DFT results

- GeBiSbTe4, 2D sheet, biaxially strained in plane by +1%: HSE06 (remark: doubtful: it includes the strain energy of another functional's geometry) strain energy 5.212 meV per atom
- θ-TaN, -1% biaxial strain parallel to (0001): MACE-MPA-0 (machine-learned potential) strain energy 5.528 meV per atom, half-trace of the in-plane stress tensor (compression negative) -8.185 GPa
- WMoO6 (Cmm2, no. 35), ε_[001] = -1.5%, uniaxial: PBEsol strain energy 1.067 meV per atom, uniaxial tensile stress (negative in compression) -1.274 GPa
- RhCo4Ag (P-6), +1.5% biaxial strain in the (10-10) plane: MACE-MPA-0 (machine-learned potential) strain energy 4.535 meV per atom, half-trace of the in-plane stress tensor (compression negative) 3.719 GPa
- Ti3Nb2Cr3N8 (Pm, no. 6), +1.2% biaxial strain parallel to (010): SevenNet-0 (machine-learned potential) strain energy 2.412 meV per atom, half-trace of the in-plane stress tensor (compression negative) 3.267 GPa
- Co2HfSi2 (I4/mmm, no. 139), +1.6% biaxial strain parallel to (001): MACE-MPA-0 (machine-learned potential) strain energy 5.276 meV per atom, half-trace of the in-plane stress tensor (compression negative) 3.865 GPa
- RbCdSb (P4/nmm, no. 129), +2.4% biaxial strain parallel to (001): LDA (remark: doubtful) strain energy 5.890 meV per atom
- Cd3F2Br2Cl2 (Fmmm, no. 69), [001] axis strained by +1%, remaining dimensions unchanged: PBE strain energy 0.210 meV per atom, uniaxial tensile stress (negative in compression) 0.387 GPa
- TaNbV3Mn (R3m, no. 160), +2% biaxial strain in (0001), no Poisson relaxation: PET-MAD-S 1.6 (machine-learned potential) strain energy 14.58 meV per atom, half-trace of the in-plane stress tensor (compression negative) 7.934 GPa
- IrCo2Pt (I-4m2, no. 119), +1% biaxial strain parallel to (100): SevenNet-0 (machine-learned potential) strain energy 0.913 meV per atom, half-trace of the in-plane stress tensor (compression negative) 1.068 GPa
- SnCSi2O8 (C2, no. 5), +1.5% biaxial strain parallel to (010): PBE strain energy 1.015 meV per atom, half-trace of the in-plane stress tensor (compression negative) 1.168 GPa
- Cs2Ag4Cl4IBr (Pm, no. 6), ε_[001] = -1.6%, uniaxial: CHGNet 0.3.0 (machine-learned potential) strain energy 0.088 meV per atom, uniaxial tensile stress (negative in compression) -0.047 GPa